At the r2SCAN meta-GGA level, an O atom (bonded to 1 In, 1 Ga and 1 Zn; 1.59 Å from the defect) at interstitial H (charge -1; as a hydroxyl; nearest metals Ga at 2.4 Å, Zn at 2.7 Å, In at 2.7 Å, In at 2.9 Å and Ga at 2.9 Å) in a-InGaZnO₄ at a low density of 4.75 g/cm³ (remark: such values missed their lab check; a learned potential made the glass; it may ionize in a larger cell; metals trap two of the electrons, and in HSE06 such forms are almost never as stable as charge +1) shows a C_Q(¹⁷O) of 3.73 MHz and a ηQ of 0.80.